1. niobium disulfide [Pa-3]: DFT-LDA (remark: doubtful: it includes the strain energy of another functional's geometry) enthalpy of formation -0.94 eV/atom [experiment: NbS2 (phase not stated): formation enthalpy = -356 kJ/mol, or -1.23 eV/atom (298.15 K)]